DFT results

crystal & system & functional & remark & result \\
\hline
pristine Nb(110) & ordered monolayer of the phosphonic acid C18H39O3P (R-PO(OH)2 → RPO3H* + ½ H2, R = octadecyl), 1-molecule cell, 4.34 molecules/nm² & rev-vdW-DF2 & this kind of calculation missed its lab check; such tilts were far too large & tilt of the tails from the surface normal 41 degrees \\
clean (0001) surface of hexagonal La2O3 & F atom (bonded to 3 La of the surface) of reacted ClF3 (split into ClF (on La) and 2 × F (on La)), surface coverage 0.83 nm⁻² & r2SCAN ΔSCF on r2SCAN+rVV10 geometries & not checked against measurements; other products may be lower; a little less sure, as it converged slowly & core-level F 1s binding-energy shift (relative to F bonded to Cl in gaseous ClF3, a mean over 3 such atoms) -5.05 eV; final-state (screening) part of the F 1s shift (relative to F bonded to Cl in gaseous ClF3, a mean over 3 such atoms) -1.32 eV \\